Calculated properties

According to PBEsol, the band of the N-H stretch of hydrogen-bonded NH2 bonded to Hf and Si (the higher in wavenumber of 2 such; one mode per cell) at the reacting site before the step N-HfCl2(NH2)* + NH3 → N-HfCl(NH2)2* + HCl (earlier: HfCl4 binds at N-H and loses Cl as HCl, then NH3 replaces the grafted group's Cl with NH2, releasing HCl) on β-Si3N4(0001) with NH2 and NH coverages of 6.0 and 6.0 nm⁻² (1.5 nm² cell) (remark: such values missed their lab check in r2SCAN+rVV10) has a harmonic wavenumber of 3230 cm⁻¹.
According to r2SCAN+rVV10, one NH3 molecule in Si52N56H16 supercell representing Si-rich amorphous SiN:H with 13 at% H (at one cell's bottleneck, in a ring of 10 Si and 6 N atoms, centred 1.33 Å from the nearest atom of the undisturbed glass, closest contact H to H 1.65 Å) (remark: not checked against measurements; the glass is a bond-switching model; for the intact gas, which may also react with the glass; a lower path may be missing) has a permeation energy barrier ΔE_perm (top of the easiest pathway through the glass, with the free gas as zero) of 1.80 eV, an activation energy for diffusion, from the most stable site to the top of the easiest path through the glass of 2.28 eV and a zero-point energy correction to the permeation barrier of 0.15 eV.
At the HSE06-D3(BJ)//r2SCAN+rVV10 level, the reaction Zr* + 4 F* + Hhfac(g) → Zr vacancy + ZrF3(hfac)(g) + HF(g) at a top Zr atom (originally bonded to 6 F; already out on the surface, 6.4 Å from its lattice site) on fluorinated m-ZrO2(-111) with 18.0 F/nm² (in a rebuilt form of the surface, 1.33 nm² cell) (remark: r2SCAN+rVV10 missed its lab check on which materials etch; the surface has many rebuilt forms, and lower ones may exist; the surface is metastable, as it has a lower form) shows an overall reaction energy, normalised to the number of atoms removed of 2.39 eV.
According to TASK on r2SCAN geometries, F-43m BP containing 6.7×10²⁰ cm⁻³ of Ge_P defects (1.56% of P sites) (periodic array of neutral dopants, at the undoped r2SCAN lattice, no spin-orbit coupling) (remark: the same calculation in HSE06 missed its lab check) has a hole optical effective mass of 0.371 mₑ and an ω_p (unscreened) of 1.58 eV.
According to PBEsol on HSE06 geometries, a substitutional Sn impurity at the Mg site (Sn_Mg) in MgO (magnesia) (Fm-3m) (charge +1, spin 1/2, about Oh symmetry) (remark: this charge is never the stable one) has a total spin population on the Mg atoms of 0.10 electrons, a total spin population on the O atoms of 0.61 electrons and a total spin population on the Sn atoms of 0.29 electrons.
According to ωB97M-V//ωB97X-D3(BJ), the gas-phase dissociation Hf(iPr)(NMe2)3 → Hf(iPr)(NMe2)2 + NMe2 (remark: not checked against measurements) has a bond dissociation energy D_0 of 4.32 eV.
At the LDA on r2SCAN+rVV10 geometries level, a free-standing (101) slab of tetragonal (P42/nmc) ZrO2 with 5 cation layers (indexed on a 3.6 × 3.6 × 5.2 Å cell, with 3 NH3 taken up on each face per 45 Å² cell) (remark: not checked against measurements) shows a γ_surf (mean of both faces, relative to the crystal and free NH3 at 0 K) of 0.12 J/m2 and an E − E_ref (ref.: bulk monoclinic P21/c with isolated NH3 at 0 K) of 88.5 meV per cation.
According to HSE06, the C_O-H complex near the amorphous Al2O3/bixbyite In2O3(001) interface (2.5 Å into the bixbyite In2O3 from interface 1) (remark: one site in one model; one charge is only metastable; includes a wider rearrangement of the stack; this method missed its lab check) has a +1/0 thermodynamic transition level with respect to the VBM of bixbyite In2O3 of 2.93 eV.
According to r2SCAN+rVV10, the reaction O-Pd(acac)* + H2 → O-PdH* + Hacac (co-reactant's ligand exchange; following O-H* + Pd(acac)2 → O-Pd(acac)* + Hacac; the grafted Pd is bonded to one O and one OH of the surface) on α-cristobalite SiO2(101) with a single-silanol surface concentration of 4.9 × 10¹⁴ cm⁻² (1.63 nm² cell) (remark: charges from the smooth valence density) has an atoms-in-molecules (Bader) charge on the reacting palladium in the activated complex of 0.95 e.
According to HSE06, a complex of a substitutional Ca impurity at the Al site and a H interstitial (Ca_Al–H_i) in wurtzite aluminium nitride (in its lowest form at each charge) (remark: not checked against measurements) has a (+1/0) charge transition level above the VBM at -1.5% hydrostatic volume change of 0.499 eV, a (+1/0) charge transition level above the VBM at +1.5% hydrostatic volume change of 0.505 eV, a defect level E(+1/0) − E_v, (001) biaxial strain of -2% of 0.698 eV, a defect level E(+1/0) − E_v, (001) biaxial strain of +2% of 0.309 eV, a thermodynamic transition level (+1/0) relative to the valence band maximum, uniaxial stress along [100] giving -1% strain, energetically preferred orientation of 0.542 eV and a thermodynamic transition level (+1/0) relative to the valence band maximum, uniaxial stress along [100] giving +1% strain, energetically preferred orientation of 0.466 eV.
At the harmonic transition-state theory on optB88-vdW//rev-vdW-DF2 level, the dissociation of adsorbed C2H5 into adsorbed C2H4 and H on the Hf/N-terminated HfN(100) surface (remark: the same calculation in rev-vdW-DF2 missed its lab check on barriers) shows a log10 k_fwd (s⁻¹) at 200 °C of 2.7, a log10 k_fwd (s⁻¹) at 300 °C of 4.6, a log10 k_fwd (s⁻¹) at 400 °C of 5.9 and a lg(k_rev/s⁻¹) at 300 °C, site-normalised, unit coverages of 5.4.
At the HSE06 on r2SCAN geometries level, an In atom (bonded to 5 O; 3.26 Å from the defect) at an O vacancy holding one H (charge +1; as H on metal; the missing O was bonded to 1 In and 3 Zn; nearest metals Zn at 1.7 Å, In at 1.9 Å, Zn at 2.2 Å, Zn at 2.7 Å and In at 3.3 Å) in a-InZnO (In:Zn = 1:2) (remark: such values missed their lab check, which had only other elements; a learned potential made the glass) shows a quadrupole coupling constant C_Q of ¹¹⁵In of 297 MHz.
According to HISS, Ga on Ge's site next to S on Ge's site in diamond-cubic Ge (Fd-3m) (net spin 1 μB at charge 0 and 0 μB at charge -1) (remark: it has rearranged away from the named sites; such values missed their lab check) has a vertical optical ionization energy, electron to the conduction band, initial charge state -1 of 0.81 eV and a vertical emission energy for radiative capture of a hole by the defect in charge state -1 of 0.26 eV.
According to rev-vdW-DF2, the band of the C-C stretch of CH bonded to two C and Ir (mixed with the skeletal bend at Ir bonded to two C and 9 Ir; the 3rd highest in wavenumber of 3 such; one mode per cell) at the reacting site after the step RuCp2 → Ru(C5H5)* + C5H5* on bare Ir(111) (1.0 nm² cell) (remark: not checked against measurements; the product may have lower forms) has an integrated IR absorption intensity per cell, polarised along the surface normal of 0.8 km/mol.
According to PBEsol ΔSCF on r2SCAN+rVV10 geometries, a surface Cl atom (bonded to Mo of the adsorbate; 0.8 Å below the adsorbate-free surface's top heavy atom) beside reacted MoO2Cl2 (turned into Cl3MoO2 (with Cl from the slab, on Si)) on Cl-terminated Si0.5Ge0.5(100)-(2×1) (one Cl per dimer atom) (coverage 0.82 per nm²) (remark: its lab check passed, but had no case like this; one random arrangement of the alloy; other products may be lower; less sure, as electrons probably drifted into a level that the hole pulls down) has a BE(Cl 2p3/2) relative to E_vac of the surface prior to adsorption (single-line experimental calibration) of 204.02 eV.
At the binary-encounter-Bethe (BEB) theory on G0W0 levels//ωB97X-D3(BJ) level, gaseous (CF3)2CHOH (name: hexafluoroisopropanol) (remark: not checked against measurements) shows a 15 eV total electron ionisation (EI) cross-section of 0.158 Å², a 20 eV total electron ionisation (EI) cross-section of 1.56 Å², a 30 eV total electron ionisation (EI) cross-section of 5.54 Å², a 50 eV total electron ionisation (EI) cross-section of 10.3 Å², a 70 eV total electron ionisation (EI) cross-section of 12.4 Å² and a 100 eV total electron ionisation (EI) cross-section of 13.4 Å².
At the DD-r2SCAN level, a complex of a substitutional Al impurity at the Si site and a C-site vacancy (Al_Si–V_C) in 4H-carborundum (on the hexagonal site of C and the quasi-cubic site of Si, net spin 1 μB at charge 0 and 0 μB at charge -1) (remark: the spin is unsure) shows a transition level ε(0/-1) measured from the VBM of 2.66 eV and a transition level ε(0/-1) measured down from the CBM of 0.84 eV.
At the LAK on r2SCAN geometries level, an O atom (bonded to 2 In and 1 Ga; 3.44 Å from the defect) at interstitial H (charge +1; as a hydroxyl; nearest metals Ga at 2.5 Å, Ga at 2.6 Å, In at 2.8 Å, Ga at 2.8 Å and In at 2.9 Å) in a-InGaO (In:Ga = 1:5) (remark: such values missed their lab check; a learned potential made the glass) shows a C_Q(¹⁷O) of 5.22 MHz.
According to r2SCAN, Mn diffusion along the Σ7 (111) twist grain boundary in fcc Cu (remark: this method missed its lab check) has a Q along [3-2-1] (formation + migration) of 1.48 eV, a Q along [14-5] (formation + migration) of 1.48 eV, an activation energy in the easiest direction minus the bulk value of -0.41 eV and a difference between grain-boundary and bulk activation energies plus segregation energy (lowest-barrier direction) of -0.48 eV.
According to rev-vdW-DF2, the transition state for diffusion of S into the Si-terminated MnP-type RhSi(011) surface (axes b < a < c, 1.3 S atoms/nm², between its most stable site on the surface and that up to 2.15 Å deep) (remark: rough, as the saddle is mainly a motion of other atoms; the saddle leads to a state with a displaced host atom) has a S local-mode frequency, lower of two normal to the migration path, host frozen of 350 cm⁻¹ and a S vib. freq. (fixed host, higher of 2 modes ⊥ to path) of 395 cm⁻¹.
At the r2SCAN level, a complex of a substitutional F impurity at the O site and a substitutional N impurity at the O site (F_O–N_O) in hexagonal lanthanum(III) oxide (P-3m1) (charge 0, at a 6-fold site of O and a 4-fold site of O, Cs symmetry, atom: the defect's F, with 6 La, 5 O and 1 N as neighbours) shows a highest local vibrational mode (LVM) frequency with only this atom allowed to move of 225 cm⁻¹, an Einstein wavenumber along the intermediate principal axis (all other atoms fixed) of 198 cm⁻¹ and a lowest vibrational wavenumber from the single-atom partial Hessian (all other atoms frozen) of 190 cm⁻¹.
According to PBEsol, Pd2Si (dipalladium silicide) (P-62m) (Fe2P-type structure, in tension along [10-10], other stresses relaxed) (remark: not checked against measurements; in r2SCAN an instability sets in before the peak) has an engineering strain corresponding to the ideal tensile strength of 52.5 %.
At the RPBE//rev-vdW-DF2 level, Ti(N(CH3)2)2Cl2 adsorbed on Si-terminated C54-TiSi2(111) precovered with 8.8 Si per nm² (1.36 nm² cell) (remark: the same calculation in rev-vdW-DF2 missed its lab check on clean surfaces) shows an adsorption energy, with more negative values meaning stronger binding of 0.83 eV.
According to RPBE, a solute Si atom at the coincidence boundary between the (0001) faces of Ru and Ti (one solute atom per 1.01 nm², matched at 16:13 surface cells, rotated by 13.9°, Ti strained by 2.2% and 2.2%) (remark: not checked against measurements; an idealized interface, with no sites tried inside the Ti; a lower structure may exist) has a minimum segregation energy over all sites, relative to a substitutional site in bulk Ru (negative if bound) of -0.62 eV.